First-principles data

compound & system & method & remark & thermodynamically stable charge state for all Fermi levels in the gap of amorphous In3GaZn2O8 [e] \\
\hline
an O vacancy with added 2 F near the interface of amorphous Al2O3 on amorphous In3GaZn2O8 & 0.4 Å into the amorphous In3GaZn2O8 from interface 1 & HISS & one site in one model; shallow levels aren't counted & 0.00 \\
oxygen vacancy (V_O) close to the interface between amorphous HfO2 and amorphous In3GaZn2O8 & 0.1 Å into the amorphous HfO2 from interface 2, at a site bonded to 2 Hf + 1 Zn & r2SCAN & one site in one model; shallow levels aren't counted; a nearby site is lower; a lower state of another sort isn't counted; a lower structure may be missing & 2 \\